First-principles data

HSE06 run on Ni3Pt (I4/mmm, No. 139) finished: calculated VBM–CBM gap = 0.0 eV